Simulation summary

| compound | case | theory | remark | min E_seg vs. substitutional solute in bulk CuAl2 (E_seg < 0: segregation favored) [eV] |
|---|---|---|---|---|
| P on a Cu site at the Σ5 (310)[001] symmetric tilt grain boundary of θ-phase CuAl2 | area per solute atom of 0.91 nm² | RPBE | not checked against measurements; the solute relaxes over 1 Å off that site | -0.41 |